Crystal & Space group & Case & Theory & Remark & Calculated Eg [eV] \\
\hline
ordered Ru2Ge0.5Si0.5 & P4/mmm & lattice parameters set to Pt4GeSi values & DFT-r2SCAN & - & 0.00 \\
Y2CuSn & P4/mmm & - & GAM & doubtful: it relaxed to a cell whose proportions differ from the given one's by over 8% & 0.00 \\